First-principles data

crystal; space group; system; method; remark; net magnetic moment of the simulation cell (spin only) [μ_B]; largest single-site spin moment (m_max) [μ_B]
CaMgCl4; C2/m; O substituting for Cl (next to 1 Ca and 2 Mg), 1 in 24; PBE+D3(BJ); -; 1; 0.660
SnPtS4; C2/m; arsenic replacing sulfur (next to 2 Pt and 1 Sn), 1/24 substitution; PBE0; -; 0.999; 0.256
TiGe3Si2N8; Pm; carbon replacing nitrogen (site 2 of 8), 1/24 substitution; DFT (PBEsol); -; 1; 0.323
InGa3SeS3; P3m1; I substituting for Se, 1 in 4; DFT-LDA; doubtful; 0.000; 0.000
Ca3WO6; P2_1/c; chlorine replacing oxygen (site 3 of 3), 4.17% Cl-doped; DFT-LDA; doubtful: the run may have ended in a false, metastable or unconverged electronic or spin state; 0.004; 0.001
MgBe3O4; Cm; neutral beryllium vacancy (site 3 of 3), supercell of 32 atoms; DFT (PBE); -; 2; 0.470
Hf2ZrS2Se4; Cm; arsenic replacing sulfur, 1/6 substitution; r2SCAN+rVV10; doubtful; 0.135; 0.028
BSbO4; I4_1/amd; molybdenum replacing antimony, 25% Mo-doped; WC; -; 0.969; 0.534